rhombohedral Al2Ga2BP5 (R3m), R3m atomic arrangement with 29% mixed pairs / r2SCAN / energy relative to the R3m order with 43% unlike pairs 1.869 meV/atom
rhombohedral Hg3Zn4Te7 (R3m), R3m atomic arrangement with 14% mixed pairs / LDA (remark: doubtful: it includes the strain energy of another functional's geometry) / energy relative to the R3m order with 43% unlike pairs 1.122 meV/atom
rhombohedral MgHg2Zn2Te5 (R3m), R3m atomic arrangement with 21% mixed pairs / PBEsol / energy relative to the R3m order with 43% unlike pairs 0.098 meV/atom